PBEsol run on Ga3PAs2 (space group #44) finished: unit-cell edge length a = 3.949 angstrom, unit cell dimension b = 11.85 angstrom, cell length c = 5.582 angstrom, ρ_calc = 4.960 g cm⁻³, mean NN distance = 2.388 angstrom, closest atom–atom distance = 2.358 angstrom
PBEsol run on lithium chloride (space group #166), Cd atom occupying a Li lattice site, biaxial ε_∥ = +1% on (111), doping level 1/16 finished: ΔE_sub = 4.02 eV
r2SCAN run on Ni2GeSi (space group #26), (0 1 0) surface, slab thickness = 5.7 Å finished: workfunction = 4.45 eV
r2SCAN run on Li4Mg3Cd (space group #166), Zn atom occupying a Mg lattice site (8-fold site), 1/12 substitution finished: density of states within about 0.4 eV of the Fermi energy = 0.346 states/eV per atom
PBE run on Ta2W2GeSi7 (space group #44), neutral vacancy on the Si sublattice (site 4 of 7), 24-atom supercell, elemental reference states finished: formation energy = 2.86 eV
MACE-MPA-0 (machine-learned potential) run on WMo4C5 (space group #38), (0 1 0) surface, slab thickness = 14.5 Å finished: surface energy σ = 3.34 J/m2
PBE run on PbSbS2Br (space group #12), (1 0 0) surface, slab thickness = 13.7 Å (remark: doubtful: it includes the strain energy of another functional's geometry) finished: surface energy σ = 0.11 J/m2
PET-OMAD-S (machine-learned potential) run on CuZn3 (space group #194) finished: ΔH_f = -0.10 eV/atom; vs experimental value: CuZn3 (phase not stated): formation enthalpy = -33.5 kJ/mol (298 K)
HSE06@PBE run on LiInO2 (space group I41/amd), (110) surface, 7.7 Å film finished: conduction band minimum below the vacuum level = 3.57 eV
optB88-vdW run on CaPbB4C4 (space group #97) (remark: doubtful: the cell and its end members may not have kept one structure) finished: excess enthalpy over a mechanical mixture of I4/mcm CaB2C2 and I4/mcm PbB2C2 = 22.60 meV/atom
r2SCAN run on BiSb3S3Te3, neutral vacancy on the S sublattice (next to 2 Bi and 1 Sb) in a sheet, supercell size: 20 atoms finished: theoretical largest E_g near the Fermi energy = 0.736 eV, theoretical energy separation between the highest filled and lowest empty states = 0.736 eV
PBE run on chalcopyrite copper gallium diselenide (space group #122) finished: theoretical smallest valence-to-conduction band gap at the same k-point = 0.224 eV; vs experimental value: band gap = 1.7 eV (chalcopyrite, 298 K)